{"formula": "LaMnSbO", "sg": "P4/nmm", "xc": "GW (G₀W₀@r²SCAN)", "computed minimum direct band gap [eV]": 1.51, "computed band gap in the presence of spin-orbit coupling [eV]": 1.06, "quasiparticle residue at the top of the valence band": 0.73, "renormalisation factor Z at the conduction-band minimum": 0.70}
{"formula": "Cl14Mn3Rb6", "sg": "P3", "xc": "HSE06", "computed minimum direct band gap [eV]": 1.25}
{"formula": "La2OS2", "sg": "Ibam", "xc": "HSE06", "computed minimum direct band gap [eV]": 2.19, "computed band gap in the presence of spin-orbit coupling [eV]": 1.88}
{"formula": "Cr2La2O7Ra", "sg": "I4/mmm", "xc": "HSE06", "computed minimum direct band gap [eV]": 3.91, "computed band gap in the presence of spin-orbit coupling [eV]": 3.86}
{"formula": "Cd3MgO4", "sg": "Cmmm", "xc": "HSE06", "computed minimum direct band gap [eV]": 1.33, "computed band gap in the presence of spin-orbit coupling [eV]": 1.32}
{"formula": "CaNPSr2", "sg": "P4/mmm", "xc": "HSE06", "computed minimum direct band gap [eV]": 1.07, "computed band gap in the presence of spin-orbit coupling [eV]": 1.07}
{"formula": "CaEu2O6Re", "sg": "P21/c", "xc": "HSE06", "computed minimum direct band gap [eV]": 0.19}
{"formula": "Ba2O5Po", "sg": "C2/c", "xc": "HSE06", "computed minimum direct band gap [eV]": 2.79, "computed band gap in the presence of spin-orbit coupling [eV]": 2.75, "computed lowest direct energy gap with spin–orbit effects [eV]": 2.83}
{"formula": "F9Mg2Tl3Zn", "sg": "P-3m1", "xc": "HSE06", "computed minimum direct band gap [eV]": 5.28, "computed band gap in the presence of spin-orbit coupling [eV]": 4.95, "computed lowest direct energy gap with spin–orbit effects [eV]": 5.09}
{"formula": "Li2Cd3Br8", "sg": "C2/m", "xc": "HSE06", "computed minimum direct band gap [eV]": 4.02, "computed band gap in the presence of spin-orbit coupling [eV]": 3.86}
{"formula": "La6Ge3Se14", "sg": "P3", "xc": "HSE06", "computed minimum direct band gap [eV]": 1.91, "computed band gap in the presence of spin-orbit coupling [eV]": 1.77}
{"formula": "BFSe", "sg": "P3m1", "xc": "HSE06", "computed minimum direct band gap [eV]": 5.08, "computed band gap in the presence of spin-orbit coupling [eV]": 3.92, "computed lowest direct energy gap with spin–orbit effects [eV]": 4.95}